DFT results

monoclinic Rb<sub>4</sub>HCl<sub>2</sub>F (P2/m) / r²SCAN+rVV10 / hole mass (along b): 3.4 m_e / hole mass (at 5° from [10−1]): 16 m_e
monoclinic Mg<sub>3</sub>Mn<sub>3</sub>(AsO<sub>4</sub>)<sub>4</sub> (P2<sub>1</sub>/c) / r²SCAN+U / hole mass (along b): 49 m_e
BaH8Mg2Mn (P42/mmc) / r2SCAN / hole mass (in the ab plane): 6.9 m_e / hole mass (along c): 4.2 m_e
monoclinic Hg<sub>2</sub>TcCl<sub>8</sub> (C2/m) / r²SCAN+rVV10 / hole mass (at 2° from [10−1]): 6.5 m_e / hole mass (along b): 7.5 m_e / hole mass (at 30° from the normal to the ab plane): 32 m_e
monoclinic NaAcCoO<sub>4</sub> (P2<sub>1</sub>/m) / r²SCAN+U / hole mass (along b): 18 m_e / hole mass (at 2° from c): 19 m_e
monoclinic Ni<sub>3</sub>Mn<sub>3</sub>Te<sub>2</sub>O<sub>16</sub> (Cm) / r²SCAN+U / hole mass (along b): 2.4 m_e / hole mass (along a): 2.9 m_e
trigonal Tl<sub>2</sub>RhF<sub>6</sub> (P-3m1) / r2SCAN / hole mass (in the ab plane): 4.0 m_e / hole mass (along c): 36 m_e
rhombohedral Li<sub>3</sub>Tl<sub>3</sub>MnCl<sub>8</sub> (R-3m) / r²SCAN+U+rVV10 / hole mass (in the ab plane): 2.5 m_e / hole mass (along c): 2.1 m_e
Rb3DyTm2Te6 (C2/m) / r²SCAN+rVV10 / hole mass (along a): 0.37 m_e / hole mass (along b): 0.37 m_e / hole mass (normal to the ab plane): 2.6 m_e
CsGaSe2-mC64 (C2/c) / r²SCAN+rVV10 / hole mass (along b): 0.92 m_e / hole mass (along a): 0.92 m_e
RbNa2AcBr6 (R3) / r²SCAN+rVV10 / hole mass (in the ab plane): 6.7 m_e / hole mass (along c): 19 m_e
KGa2VO6 (C2/c) / r2SCAN / hole mass (at 15° from the normal to the ab plane): 11 m_e / hole mass (at 15° from a): 18 m_e
rhombohedral LaInTe<sub>2</sub> (R-3m) / r²SCAN+rVV10 / hole mass (in the ab plane): 0.25 m_e / hole mass (along c): 0.20 m_e
Rb3AgNp2S6 (C2/m) / r²SCAN+rVV10 / hole mass (at 7° from [10−1]): 3.7 m_e / hole mass (along b): 9.5 m_e / hole mass (along [101]): 36 m_e
LiCaMnH8 (I-4) / r2SCAN / hole mass (in the ab plane): 6.1 m_e
hexagonal CmHSe (P-6m2) / r2SCAN / hole mass (in the ab plane): 0.29 m_e / hole mass (along c): 1.8 m_e
tetragonal Fr<sub>2</sub>AuCl<sub>4</sub> (P4/mmm) / r²SCAN+rVV10 / hole mass (in the ab plane): 10 m_e
tetragonal In<sub>2</sub>MoO<sub>6</sub> (P4<sub>2</sub>/mnm) / r2SCAN / hole mass (in the ab plane): 2.1 m_e / hole mass (along c): 2.5 m_e
trigonal RbKOsCl<sub>6</sub> (P312) / r²SCAN+rVV10 / hole mass (in the ab plane): 21 m_e
monoclinic Na<sub>2</sub>PbNpS<sub>4</sub> (P2/m) / r2SCAN / hole mass (at 2° from the normal to the ab plane): 0.44 m_e / hole mass (along b): 1.7 m_e / hole mass (at 2° from a): 3.1 m_e
monoclinic Co<sub>2</sub>NpBr<sub>8</sub> (C2/m) / r²SCAN+U+rVV10 / hole mass (along b): 0.97 m_e / hole mass (at 17° from [101]): 4.9 m_e
monoclinic RbAgCuBr<sub>6</sub> (Cm) / r²SCAN+rVV10 / hole mass (at 3° from the normal to the ab plane): 0.19 m_e / hole mass (at 3° from a): 3.8 m_e
trigonal PdAlPaO<sub>6</sub> (P312) / r2SCAN / hole mass (in the ab plane): 4.8 m_e / hole mass (along c): 1.9 m_e
monoclinic Cs<sub>2</sub>Pt(SeO<sub>3</sub>)<sub>2</sub> (C2/m) / r2SCAN / hole mass (along b): 3.2 m_e